First-principles data

PET-MAD-S 1.6+D3(BJ) (machine-learned potential) run on Ra1 S1 (No. 194) finished: average volume per atom = 35.3 A^3/atom
hybrid DFT (HSE06) run on Mn3 Si1 Ta2 (No. 166) (remark: doubtful) finished: average volume per atom = 15.2 A^3/atom
DFT (PBEsol) run on Mn1 Pd5 (No. 65) finished: average volume per atom = 14.4 A^3/atom
SOGGA11 run on Ge1 P1 W2 (No. 99) finished: average volume per atom = 15.1 A^3/atom
r2SCAN+SOC run on Sc2 Zn2 Zr1 (No. 139) finished: average volume per atom = 19.8 A^3/atom
DFT (r2SCAN) run on RbLiCd3O4 (Cm), +1% uniaxial strain along [010] finished: average volume per atom = 15.5 A^3/atom
OFR2 run on Mo1 Rh2 W1 (No. 65) finished: average volume per atom = 14.4 A^3/atom
DFT-LDA run on Ti4N (Pm-3m) finished: average volume per atom = 13.6 A^3/atom
DFT-LDA run on Al1 Si1 Ta1 (No. 43) finished: average volume per atom = 15.0 A^3/atom
BEEF-vdW run on C3 Si2 Zr1 (No. 44) finished: average volume per atom = 12.3 A^3/atom
PET-OMat-S (machine-learned potential) run on Cd1 Hg1 Se1 Te3 Zn2 (No. 8) finished: average volume per atom = 31.4 A^3/atom
hybrid DFT (HSE06) run on O5 Rb1 Sr2 Ta1 (No. 71) finished: average volume per atom = 16.1 A^3/atom